Calculated properties

Task: estimate the GFN1-xTB (tight binding) result for Sn₃SiGe₄ in Amm2.
Answer: average volume per atom 26 Å3/atom

Q: What does DFT (PBE) give for NbSi in Cmmm?
A: The average volume per atom is 16 Å3/atom.

Task: estimate the PET-OMAD-S+D3(BJ) (machine-learned potential) result for 3R-GaSe (ε_biax = -2% in the (0001) plane).
Answer: strain energy per atom 7.352 meV per atom and average in-plane stress (tensile positive) -2.670 GPa

Q: What does DFT-LDA give for Co₃GeSnS₂ in R3̄m?
A: The N(E) within ~0.2 eV of EF is 0.660 states/eV per atom.

Q: What does r2SCAN meta-GGA give for Si2GeN4 in P1 (+1% uniaxial strain along [010], other dimensions held)?
A: The strain energy per atom is 1.299 meV per atom and the σ (uniaxial, tension positive) is 3.760 GPa.

Task: estimate the r2SCAN meta-GGA result for Fe3Co2Pd in P4/mmm.
Answer: N(E) within ~0.2 eV of EF 0.435 states/eV per atom, near-EF spin polarization -45.32 % and maximum atom-resolved spin moment 3.184 μ_B

Task: estimate the PET-MAD-S 1.6 (machine-learned potential) result for TiPdSi₂ in Pmc2₁ ((010) in-plane biaxial strain of +2%, no out-of-plane cell relaxation).
Answer: strain energy per atom 10.21 meV per atom and average in-plane stress (tensile positive) 5.368 GPa

Q: What does DFT (PBE) give for hexagonal delafossite YCuO₂ (P = 12 GPa)?
A: The minimum optical phonon frequency ω_min at the Γ point (imaginary modes negative) is 14.68 cm-1 and the average ε∞ is 5.061.

Q: What does HSE06@PBE give for Ga₂AlBAs₄ in Pm (P = 1.5 GPa)?
A: The calculated minimum direct band gap is 1.367 eV.

Task: estimate the DFT (PBE) result for Ga₄PAs₃ in Amm2.
Answer: average volume per atom 23 Å3/atom

Task: estimate the DFT-LDA result for Rb2TaNbO6 in Fm-3m (remark: doubtful: it includes the strain energy of another functional's geometry).
Answer: formation energy from the elements -2.9 eV atom⁻¹

Task: estimate the DFT-LDA result for In₄Te₂SeS in P3m1 (remark: doubtful).
Answer: C44 10.17 GPa and VRH Poisson's ratio 0.292

Task: estimate the rSCAN result for SnGe₃SSe₃ in Pm (+3.6% axial strain along [010] at fixed cross-section).
Answer: calculated minimum direct band gap 1.000 eV

Task: estimate the r2SCAN meta-GGA result for AgPtAu₂ in P6̄m2.
Answer: N(E) within ~0.2 eV of EF 0.344 states/eV per atom

Task: estimate the r2SCAN meta-GGA result for PbBiFeTiO6 in Imm2 (+2% biaxial strain in the (001) plane).
Answer: magnetic moment 0.5 μB per atom

Task: estimate the DFT (PBE) result for MgCd₄ZnTe₆ in Cm.
Answer: harmonic mean of the directional hole effective masses 0.195 m_e